| crystal | case | method | remark | result |
|---|---|---|---|---|
| gaseous Ru(O)H | name: hydridooxoruthenium | ωB97M-V//ωB97X-D3(BJ) | a ground state's spin is unsure | positive-ion energy change on relaxing from the neutral's geometry -0.08 eV; anion relaxation energy (E_relaxed − E_neutral geometry) -0.04 eV |
| gaseous BiPh3 | name: triphenylbismuth | ωB97M-V//ωB97X-D3(BJ) | - | positive-ion energy change on relaxing from the neutral's geometry -0.49 eV |
| gaseous Ru(NH2)3 | name: triamidoruthenium | ωB97M-V//ωB97X-D3(BJ) | a ground state's spin is unsure | positive-ion energy change on relaxing from the neutral's geometry -0.45 eV |
| gaseous AlMe2(nBu) | name: butyldimethylaluminium | ωB97M-V//ωB97X-D3(BJ) | - | positive-ion energy change on relaxing from the neutral's geometry -0.87 eV |
| gaseous YH(NHMe)2 | name: hydridobis(methylamido)yttrium | ωB97M-V//ωB97X-D3(BJ) | - | positive-ion energy change on relaxing from the neutral's geometry -0.65 eV |
| gaseous InH2(NHtBu) | name: (tert-butylamido)dihydridoindium | ωB97M-V//ωB97X-D3(BJ) | - | positive-ion energy change on relaxing from the neutral's geometry -0.53 eV |
| gaseous SiF3Cl | name: chlorotrifluorosilane | ωB97M-V//ωB97X-D3(BJ) | - | positive-ion energy change on relaxing from the neutral's geometry -0.69 eV |
| gaseous ZnCl(NH2) | name: amidochlorozinc | ωB97M-V//ωB97X-D3(BJ) | - | positive-ion energy change on relaxing from the neutral's geometry -0.39 eV |
| gaseous HtBu-amd | name: N,N'-di-tert-butylacetamidine | ωB97M-V//ωB97X-D3(BJ) | - | positive-ion energy change on relaxing from the neutral's geometry -0.50 eV |
| gaseous SnH3Et | name: ethyltrihydridotin | ωB97M-V//ωB97X-D3(BJ) | - | energy change of the cation on relaxation from the neutral geometry (cation consists of weakly bound fragments) -1.38 eV |
| gaseous SiFCl3 | name: trichlorofluorosilane | ωB97M-V//ωB97X-D3(BJ) | - | positive-ion energy change on relaxing from the neutral's geometry -0.47 eV |
| gaseous CF2=CFCH=CH2 | name: 1,1,2-trifluoro-1,3-butadiene | ωB97M-V//ωB97X-D3(BJ) | - | positive-ion energy change on relaxing from the neutral's geometry -0.38 eV |
| gaseous GaMe2(NHMe) | name: dimethyl(methylamido)gallium | ωB97M-V//ωB97X-D3(BJ) | - | positive-ion energy change on relaxing from the neutral's geometry -0.54 eV |
| gaseous BHCl | name: chlorohydridoboron | ωB97M-V//ωB97X-D3(BJ) | - | positive-ion energy change on relaxing from the neutral's geometry -1.22 eV; anion relaxation energy (E_relaxed − E_neutral geometry) -0.48 eV |
| gaseous CBrI2 | name: bromodiiodomethyl radical | ωB97M-V//ωB97X-D3(BJ) | - | positive-ion energy change on relaxing from the neutral's geometry -0.13 eV; anion relaxation energy (E_relaxed − E_neutral geometry) -1.04 eV |
| gaseous Co(NO) | name: nitrosylcobalt | ωB97M-V//ωB97X-D3(BJ) | a ground state's spin is unsure; spin-contaminated; lacks the spin-orbit correction; a species has a lower electronic state than the one used; not a one-electron transition, so may not be a spectrum's first strong band | positive-ion energy change on relaxing from the neutral's geometry -0.95 eV |
| gaseous GeCl4 | name: germanium tetrachloride | ωB97M-V//ωB97X-D3(BJ) | - | positive-ion energy change on relaxing from the neutral's geometry -0.74 eV; anion relaxation energy (E_relaxed − E_neutral geometry) -1.25 eV |
| gaseous HfMeF2 | name: difluoro(methyl)hafnium | ωB97M-V//ωB97X-D3(BJ) | - | positive-ion energy change on relaxing from the neutral's geometry -0.41 eV; anion relaxation energy (E_relaxed − E_neutral geometry) -0.02 eV |
| gaseous InF2I | name: difluoroiodoindium | ωB97M-V//ωB97X-D3(BJ) | - | positive-ion energy change on relaxing from the neutral's geometry -0.51 eV; anion relaxation energy (E_relaxed − E_neutral geometry) -1.17 eV |
| gaseous MoSF3 | name: trifluorosulfidomolybdenum | ωB97M-V//ωB97X-D3(BJ) | - | positive-ion energy change on relaxing from the neutral's geometry -0.45 eV; anion relaxation energy (E_relaxed − E_neutral geometry) -0.56 eV |
| gaseous GaFCl2 | name: dichlorofluorogallium | ωB97M-V//ωB97X-D3(BJ) | - | positive-ion energy change on relaxing from the neutral's geometry -0.64 eV; anion relaxation energy (E_relaxed − E_neutral geometry) -1.40 eV |
| gaseous NMe3 | name: trimethylamine | ωB97M-V//ωB97X-D3(BJ) | - | positive-ion energy change on relaxing from the neutral's geometry -0.68 eV |
| gaseous Ga(OH)2 | name: dihydroxogallium | ωB97M-V//ωB97X-D3(BJ) | - | positive-ion energy change on relaxing from the neutral's geometry -1.05 eV; anion relaxation energy (E_relaxed − E_neutral geometry) -0.48 eV |
| gaseous SiMe2(NEtMe) | name: (ethylmethylamido)dimethylsilicon | ωB97M-V//ωB97X-D3(BJ) | - | positive-ion energy change on relaxing from the neutral's geometry -1.07 eV; anion relaxation energy (E_relaxed − E_neutral geometry) -0.63 eV |